Simulation summary

With DFT-HSE06, we obtain for Br substituting for O in bixbyite indium sesquioxide (space group Ia-3) (charge-state-specific ground-state geometry) (remark: not checked against measurements) a lowest principal value of the elastic dipole (positive if it expands the crystal) (charge +1, Fermi level at the valence band top) of 12.2 eV, a middle principal value of the elastic dipole (positive if it expands the crystal) (charge +1, Fermi level at the valence band top) of 15.4 eV and a highest principal value of the elastic dipole (positive if it expands the crystal) (charge +1, Fermi level at the valence band top) of 24.6 eV. With DFT-r2SCAN, we obtain for Sn substituting for Si in alpha-molybdenum disilicide (remark: not checked against measurements) a lowest principal value of the elastic dipole (positive if it expands the crystal) of 11.7 eV, a middle principal value of the elastic dipole (positive if it expands the crystal) of 11.7 eV and a highest principal value of the elastic dipole (positive if it expands the crystal) of 15.5 eV.